We ran r2SCAN+SOC on wurtzite-stannite CCdTS and found that its SOC-induced valence-band spin splitting is 0.00 meV, its spin-splitting energy ΔE (CB) is 0.00 meV and its conduction band spin splitting parameter αc is 0.10 eV Å.